We ran r2SCAN+rVV10 on a surface O atom (bonded to 2 H and 3 Mg; donating an H bond to Cl, donating 2 H bonds to O; 0.2 Å above the adsorbate-free surface's top heavy atom) beside reacted HCl (split into Cl (with no bond to the surface) and H (on O)) on hydroxyl-terminated MgO(111) with 13.1 bridging OH groups per square nanometer (coverage 1.09 per nm²) (remark: other products may be lower) and found that its shortest bond length O-H is 0.98 Å, its longest bond length O-H is 1.05 Å, its shortest bond length O-Mg is 2.17 Å, its longest bond length O-Mg is 2.36 Å, its shortest hydrogen-bond length from H to its acceptor (donated to O) is 2.14 Å and its hydrogen-bond length from H to its acceptor (donated to Cl) is 1.80 Å.
When an O atom (bonded to 2 H, and to Hf of the surface; donating an H bond to O) of intact adsorbed H2O on bare (1̄11) surface of monoclinic HfO₂ (coverage 0.76 per nm²) is calculated with r2SCAN+rVV10 (remark: at best metastable, as a reacted form is lower), the shortest bond length O-H is 0.96 Å, the longest bond length O-H is 1.06 Å, the bond length O-Hf (to the surface) is 2.22 Å, the hydrogen-bond length from H to its acceptor (donated to O) is 1.45 Å and the height above the adsorbate-free surface's top heavy atom is 0.7 Å.